Simulation summary

formula, space group, system, functional, remark, result
BaBi2F12, #2, "neutral F vacancy (VF) (site 5 of 6), supercell of 30 atoms", HSE06+D3(BJ), -, net μ_spin per cell 1 Bohr magnetons; maximum atom-resolved spin moment 0.223 Bohr magnetons
Al2Ga4PSb5, #156, "Ge substituting for Ga (GeGa) (site 4 of 4), on 1 of 12 sublattice sites", PBEsol, doubtful: two programs disagree under PBEsol, net μ_spin per cell 0.349 Bohr magnetons